Simulation summary

Calculations on an isolated Mo atom adsorbed at the B-type ledge of Cu(111) (triangular microfacet geometry) with transition-state theory on r2SCAN+rVV10 (remark: this method missed its lab check on barriers; the adatom is metastable, as it's lower once it enters or rearranges the surface) yield a rate per path of descending the step by a hop (25 °C) of 210 s⁻¹, a rate per path of descending the step by a hop (100 °C) of 20000 s⁻¹, a rate per path of descending the step by a hop (250 °C) of 3.5e+06 s⁻¹ and a rate per path of descending the step by a hop (400 °C) of 6.2e+07 s⁻¹.

With transition-state theory on PBEsol, we obtain for the Ru monomer at an A step (square microfacet) on Ru(0001), with Sn at every third edge site (remark: the same calculation in r2SCAN+rVV10 missed its lab check on barriers; the adatom is metastable, as it's lower once it enters or rearranges the surface; functionals disagree on its spin; the added element's arrangement is assumed) a rate per path of descending the step by a hop (25 °C) of 1.2e-06 s⁻¹, a rate per path of descending the step by a hop (100 °C) of 0.0065 s⁻¹, a rate per path of descending the step by a hop (250 °C) of 120 s⁻¹ and a rate per path of descending the step by a hop (400 °C) of 27000 s⁻¹.

With transition-state theory on PBEsol with r2SCAN+rVV10's prefactor, we obtain for a single Mo adatom at an Cu-substituted close-packed step of Mo(110), with every second edge atom replaced by Cu (remark: the same calculation in r2SCAN+rVV10 missed its lab check on barriers; the adatom is metastable, as it's lower once it enters or rearranges the surface; the added element's arrangement is assumed) a rate per path of descending the step by a hop (25 °C) of 5.3e-21 s⁻¹, a rate per path of descending the step by a hop (100 °C) of 2.1e-14 s⁻¹, a rate per path of descending the step by a hop (250 °C) of 7.3e-07 s⁻¹ and a rate per path of descending the step by a hop (400 °C) of 0.011 s⁻¹.

With transition-state theory on RPBE with PBEsol's prefactor, we obtain for a single adatom of Ru at a step of type A (square microfacet) on Rh(111) (remark: the same calculation in r2SCAN+rVV10 missed its lab check on barriers; functionals disagree on its spin) a rate per path of descending the step by a hop (25 °C) of 160 s⁻¹, a rate per path of descending the step by a hop (100 °C) of 20000 s⁻¹, a rate per path of descending the step by a hop (250 °C) of 4.6e+06 s⁻¹ and a rate per path of descending the step by a hop (400 °C) of 9.5e+07 s⁻¹.